Calculated properties

dissociation of adsorbed SiClN(CH₃)₂ into SiN(CH₃)₂* and Cl* on Si-terminated CoSi₂(111); r2SCAN+rVV10//rev-vdW-DF2 (remark: not checked against measurements); Δ_rE for separately adsorbed species 0.07 eV
amorphous gallium zinc oxide with an atomic Ga:Zn ratio of 2:1, 12 O atoms (those within 4 Å of the defect) at interstitial H (charge -1; as H on metal; nearest metals Ga at 1.6 Å, Zn at 1.8 Å, Ga at 2.9 Å, Ga at 3.2 Å and Zn at 3.2 Å); r2SCAN meta-GGA (remark: not checked against measurements; a learned potential made the glass; usually not the lowest form at this charge; includes a lasting rearrangement of the glass; without the cell's charged background, about 0.2 eV higher per unit of positive charge); mean O 1s binding energy shift in the initial-state approximation, relative to the same atoms without the defect -0.01 eV
post-reaction complex for the gas-phase ligand metathesis RhF₆ + AlH₃ → RhHF₅ + AlH₂F, S = 3/2; PBE0-D3(BJ)//ωB97X-D3(BJ) (remark: not checked against measurements); relative enthalpy at 298 K (vs. separated reactants) -616.7 kJ/mol
the reaction SiH3Br* → SiH3* + Br* on Si-terminated TaSi2(10-12); harmonic transition-state theory on RPBE//rev-vdW-DF2 (remark: it probably has a faster way to split; the reactant is unbound in this method, so this means little); log10 k_fwd (s⁻¹) at 200 °C 6.1; log10 k_fwd (s⁻¹) at 300 °C 7.1; log10 k_fwd (s⁻¹) at 400 °C 7.8
the gas-phase reaction InMe2(NHEt) → InHMe2 + HN=CHMe; transition-state theory on ωB97M(2)//PBE0-D3(BJ) (remark: not checked against measurements); decadic logarithm of k∞ in s⁻¹ at a temperature of 200 °C -2.2; decadic logarithm of k∞ in s⁻¹ at a temperature of 300 °C 0.5; decadic logarithm of k∞ in s⁻¹ at a temperature of 400 °C 2.4
gas-phase reaction ZnEt2(OMe2) → ZnEt2 + Me2O; PBE0-D3(BJ) (remark: not checked against measurements; a ligand is only loosely held); DH_298 (bond dissociation enthalpy) 24.0 kJ/mol; entropy of reaction at 298 K and 1 bar 154 J/(mol K)
wurtzite AlN with compensating vacancies on 2.08% of the cation sites and compensating vacancies on 2.08% of the N sites, stress-free, Al47N47 cell, uniform polarization reversal through the layered hexagonal structure; r2SCAN+rVV10; saddle-point volume per cation site 19.70 Å³; axial ratio c/a of the saddle-point configuration 1.305; calculated energy band gap (at the transition state) 1.61 eV
Cu [Fm-3m], adsorbed atomic F on the (111) surface, unreconstructed, with the B step (close-packed, with a triangular microfacet), on the vicinal (332) surface with terraces 11.7 Å wide, one F per 7.6 Å of step, with F in the terrace's middle, in an fcc hollow, bonded to 3 Cu of the terrace; DFT (PBEsol); height h above the ideal (unrelaxed) terrace 1.38 Å; closest F-Cu contact 2.06 Å
isolated neutral Cl–Cu atom pair, state: lowest found, energy reference: free atoms; scalar-relativistic CCSD(T) (remark: not checked against measurements); energy relative to the separated atoms at R = 1.8 Å -3.021 eV
gas-phase reaction Hf(NMe2)2(OiPr)2 → Hf(NMe2)2(OiPr) + OiPr; CCSD(T)//PBE0-D3(BJ) (remark: not checked against measurements); DH_298 (bond dissociation enthalpy) 518.5 kJ/mol
F/a-Al₂O₃ at 7.2 F atoms nm⁻², Cl atom (bonded to Zr, and to Al of the surface) of intact adsorbed ZrCl4, areal coverage of 0.90 per square nanometer; HSE06 ΔSCF on r2SCAN+rVV10 geometries (remark: its lab check passed, but had no case like this; one small patch, and a learned potential made the glass; the surface is metastable, as it has a lower form; a bond of the surface opens); Cl 2p3/2 XPS peak position on a binding-energy scale zeroed at the adsorbate-free surface's vacuum level and calibrated with one measured line 205.62 eV
W(110) whose terrace holds 8.0 F atoms per nm², etch step *WOF + *F → WOF2(g) (the W is an adatom, and takes F from the terrace), surface area of 1.13 nm² per cell; RPBE//r2SCAN+rVV10 (remark: not checked against measurements; a higher saddle may lie on the way; other bonds change too; the saddle may be that of another motion); activation energy 0.88 eV
clean RuAl(110), O atom (in C5MoO5; bonded to C, and to Ru of the surface; one of 2 alike) of reacted Mo(CO)6 (split into C5MoO5 (on Al and Ru) and CO (on Al and Ru)), areal coverage of 1.00 per square nanometer; r2SCAN ΔSCF on r2SCAN+rVV10 geometries (remark: not checked against measurements; other products may be lower); shift in oxygen 1s binding energy, referred to the vacuum level by adding the adsorbate-free surface's work function, from that of oxygen bonded to carbon in molybdenum hexacarbonyl vapor -4.28 eV; initial-state part of the O 1s shift (relative to O bonded to C in gaseous hexacarbonylmolybdenum, after adding the adsorbate-free surface's work function) -1.26 eV; final-state (screening) part of the O 1s shift (relative to O bonded to C in gaseous hexacarbonylmolybdenum, after adding the adsorbate-free surface's work function) -3.02 eV
MoSi₂(102) surface [I4/mmm, No. 139], outer planes as cut: Mo/Si/Si/Mo at depths of 0.0/0.4/0.8/1.2 Å, axes: 3.2 × 3.2 × 7.9 Å; rev-vdW-DF2 (remark: not checked against measurements); work function 4.28 eV; vs expt.: MoSi2 (I4/mmm): work function 4.73 eV
amorphous indium gallium oxide with an atomic In:Ga ratio of 2:1, O atom (bonded to 3 In and 1 Ga; 2.69 Å from the defect) at an O vacancy (charge +2; the missing O was bonded to 1 In and 2 Ga; nearest metals Ga at 2.3 Å, Ga at 2.4 Å, In at 2.4 Å, Ga at 3.1 Å and Ga at 3.1 Å); HSE06 on r2SCAN geometries (remark: such values missed their lab check; a learned potential made the glass; the structure isn't a minimum in HSE06; includes a lasting rearrangement of the glass; the sign means little, as η is near 1); NQCC C_Q for ¹⁷O 3.25 MHz
reaction Ru(C6H6)(chd)* → Ru(cyclo[CCHCHCHCHCH])(chd)* + H* on Ru(0001) precovered with 10.1 H per nm², 1.59 nm² cell, chd: 1,3-cyclohexadiene; harmonic transition-state theory on rev-vdW-DF2 (remark: this method missed its lab check on clean surfaces' barriers; the search may have missed a lower arrangement of the layer; may be too fast, as any rise to the separated fragments isn't counted); log10 k_fwd (s⁻¹) at 200 °C 6.5; log10 k_fwd (s⁻¹) at 300 °C 7.7; log10 k_fwd (s⁻¹) at 400 °C 8.5